Calculated properties

Compound	Space group	System	Method	Remark	Result
Aurivillius-phase strontium bismuth tantalate	Cmc21, No. 36	Be at the Bi position (Be(Bi)), under the most favourable growth conditions for the dopant, Δμ_Be = -4.85 eV and Δμ_Bi = -1.73 eV relative to the elemental phases	r2SCAN with HSE06 band edges	not checked against measurements	defect formation energy of the +3 charge state for E_F at the valence band edge -0.46 eV; defect formation energy of the +2 charge state for E_F at the valence band edge 0.67 eV; defect formation energy of the +1 charge state for E_F at the valence band edge 1.91 eV; defect formation energy of the -1 charge state for E_F at the valence band edge 3.95 eV; formation energy for E_F in the middle of the band gap 2.07 eV
B4 zinc oxide	-	In–Cu complex (In(Zn)–Cu(Zn)), charge +1, spin 1/2, about C1 symmetry, nucleus: Zn with 4 O at 1.94 to 2.00 Å, 3.34 Å from the atom with the most spin	DD-PBE0 on HSE06 geometries	the sign means little, as η is near 1	eQV_zz/h (⁶⁷Zn) 7.80 MHz
lithium and silicon co-doped GaN, hexagonal BN-like polymorph with planarity enforced, 8.33% and 16.7% of cation sites respectively	-	zero pressure, one Ga36Si8Li4N48 SQS	DFT (PBEsol)	not checked against measurements	lattice parameter a 3.283 angstrom; c-axis lattice constant 4.571 angstrom
cubic Y2O3	Ia-3	Zr on Y's site next to interstitial H, charge 0, C1 symmetry, local vibrational mode: the 3rd highest of 3	DFT (r2SCAN)	-	change in harmonic wavenumber upon deuteration at the defect's H site -245.0 1/cm; ν(H)/ν(D) (harmonic, H → D at the defect) 1.353
hydroxylated monoclinic HfO2(-111) surface (2.3 terminal OH/nm², 2.3 bridging OH/nm²)	-	surface Hf atom (bonded to 5 O, and to S of the adsorbate; 1.6 Å below the adsorbate-free surface's top heavy atom) beside adsorbed atomic S, 0.76 nm⁻² coverage	PBEsol ΔSCF on r2SCAN+rVV10 geometries	its lab check passed, but had no case like this; a bond of the surface opens; less sure for a transition metal in a compound	Hf 4f7/2 relative binding energy (substrate line set to zero) -0.02 eV
h-boron nitride	P63/mmc, No. 194	O–Mg complex (O(N)–Mg(B)), at the measured lattice, charge +1, spin 1/2, about Cs symmetry, nucleus: B with 3 N at 1.42 to 1.45 Å, 1.42 Å from the atom with the most spin, mean of 2 alike	PBEsol on HSE06 geometries	-	isotropic ¹¹B hyperfine coupling constant -7.39 MHz; A_dip(¹¹B) (A∥ = A_iso + 2A_dip) 2.32 MHz; C_Q(¹¹B) 3.49 MHz; Voronoi spin population of the atom 0.005 electrons
Sn-substituted GaAs (F-43m, As-site dopant fraction 6.25%, dopant concentration 1.4×10²¹ cm⁻³)	-	periodic charge-neutral doping, pristine r2SCAN lattice constants, SOC not included	DFT (r2SCAN)	not checked against measurements	theoretical intrinsic band gap of the host material 0.925 eV
non-crystalline InGaZnO4	-	reaction Ga-O + H2O → Ga-OH + H-O of one molecule with one Ga-O bond, at one 1.91 Å bond picked for a low transition state, with the attacked Ga bonded to 5 O, and the leaving O to 2 Ga and 1 In at angles of 104° and 105° to the bond, at the transition state	r2SCAN+rVV10	a learned potential made the glass; other bonds change too; a higher saddle may lie on the way	q_Bader(attacked Ga) 1.97 e; leaving O Bader charge -1.29 e; Bader charge on the O atom of the molecule -1.28 e; q_Bader(transferred H) 0.62 e
β-Si3N4(0001) with 6.0 NH2 and 6.0 NH per nm²	-	reaction Cr(CO)6 → Cr(CO)5* + CO (neutral ligand's displacement), 1.50 nm² cell	RPBE//r2SCAN+rVV10	not checked against measurements	ΔE‡ (from the adsorbed state) 1.76 eV; E_TS relative to separated reactants 2.03 eV; E_b,rev referenced to the adsorbed products 0.44 eV; maximum uphill energy along the full pathway through desorption, from any state to any later one 2.03 eV
amorphous indium gallium oxide with an atomic In:Ga ratio of 1:1	-	O atom (bonded to 1 In and 2 Ga; 3.45 Å from the defect) at an O vacancy holding one H (charge +1; as H on metal; the missing O was bonded to 1 In and 2 Ga; nearest metals Ga at 1.6 Å, In at 2.1 Å, Ga at 2.1 Å, In at 3.5 Å and Ga at 3.7 Å)	HSE06 on r2SCAN geometries	such values missed their lab check; a learned potential made the glass	¹⁷O quadrupole coupling constant (C_Q) 5.76 MHz
perovskite BaTiO3 with 1 Sc for Ti and 1 Nb for Ti in 8 formula units	-	lowest arrangement found, stress-free, space group Cm, pseudocubic axes a ≤ b ≤ c	r2SCAN+rVV10	not checked against measurements	lattice parameter a 4.020 angstrom; b-axis lattice constant 4.020 angstrom; c lattice parameter 4.067 angstrom; V_f.u. 65.71 Å3; mean octahedron–anion–octahedron bond angle 173.4 °; largest departure of a unit-cell angle from 90° 0.1 °
Al(CH3CH(CH2)CH3)Cl2* on Al/Ru-terminated RuAl(110)	-	-	detailed balance with unit sticking on optB88-vdW//rev-vdW-DF2	the same calculation in rev-vdW-DF2 missed its lab check on binding energies	log10 k_des (s⁻¹) at 200 °C -8.6; log10 k_des (s⁻¹) at 300 °C -3.9; log10 k_des (s⁻¹) at 400 °C -0.6
cleavage of Al(CH3)2Cl* into Al(CH3)2* and Cl* on IrAl(110) with Al/Ir termination and 7.8 preadsorbed Cl per nm²	-	1.02 nm² surface supercell	RPBE//rev-vdW-DF2	the layer rearranges into a higher form than its reference, and a lower one may exist; no saddle was found on the path	maximum energy along the proposed reaction path, relative to the gas-phase reactant 3.98 eV
monoclinic zirconium dioxide	-	Ni at the Zr position (Ni(Zr)), charge 0, spin 1, about C1 symmetry, nucleus: Zr with 7 O at 2.05 to 2.28 Å, 3.87 Å from the atom with the most spin	r2SCAN on HSE06 geometries	hardly checked against measurements for such a metal; a lower, rearranged state exists; the isotropic part is numerically unsure by about 3 MHz; the isotropic part lacks core polarization; in a test radical the isotropic part was over 25% off the all-electron value	⁹¹Zr isotropic hyperfine coupling constant 4.93 MHz
zinc-blende gallium arsenide	F-43m, No. 216	O–Ga complex (O(As)–Ga(As)), charge -1, atom: O with 3 Ga at 2.01 to 2.03 Å, part of the defect	PBEsol ΔSCF on r2SCAN geometries	such values missed their lab check; one k-point can split like atoms by about 0.3 eV; less sure, as charge may have moved towards the hole	O 1s binding energy minus that of oxygen substituting for arsenic in charge state +1 -0.40 eV
Mo(110)/w-Al0.67Sc0.33N(0001)/Mo(110) capacitor in short circuit	-	8 cation planes thick, ordered alloy with zigzag chains of the rarer cation, bcc Mo strained to fit the film, abrupt single-domain model, with Sc in place of all the outermost cations at its top interface, polarized away from the top interface, planes counted from the interface that the polarization points away from	r2SCAN+rVV10	not checked against measurements	average Bader charge of the cations in cation plane 7 2.22 e; average Bader charge of the cations in cation plane 8 2.01 e